First-principles data

## monoclinic HfO2(-111) hydroxylated to 2.3 bridged and 2.3 terminal OH groups/nm², surface O atom (bonded to Hf, and to Zr of the adsorbate; accepting an H bond from O; level with the adsorbate-free surface's top heavy atom) beside the adsorbed product of the step O-H* + ZrCp(NMe2)3 → O-Zr(C5H5)(NMe2)2* + HNMe2, areal coverage of 0.76 per square nanometer
r2SCAN ΔSCF on r2SCAN+rVV10 geometries results
remark: its lab check passed, but had no case like this; the product may have lower forms
O 1s core-level binding energy (CLBE, from the surface's pre-adsorption vacuum level, aligned to one measured peak): 534.72 eV
XPS chemical shift of O 1s from the substrate component: -0.49 eV
initial-state O 1s chemical shift referenced to the substrate signal: -0.39 eV
relaxation contribution to the O 1s chemical shift with respect to the substrate peak: -0.10 eV

## (101)-oriented α-cristobalite SiO2 with a single-silanol surface concentration of 4.9 × 10¹⁴ cm⁻², O atom (in C6H18N3O3Zr; bonded to O and C; accepting an H bond from O) of the adsorbed product of the step O-Zr(NMe2)3* + O3 → O-Zr(NMe2)2(NMeCH2-OOOH)* (earlier: Zr(NMe2)4 binds at O-H and loses NMe2 as HNMe2), areal coverage of 0.61 per square nanometer
r2SCAN ΔSCF on r2SCAN+rVV10 geometries results
remark: its lab check passed, but had no case like this; the product may have lower forms; less sure, as electrons probably drifted into a level that the hole pulls down
O 1s core-level binding energy (CLBE, from the surface's pre-adsorption vacuum level, aligned to one measured peak): 538.80 eV
XPS chemical shift of O 1s from the substrate component: 0.83 eV
relaxation contribution to the O 1s chemical shift with respect to the substrate peak: -1.00 eV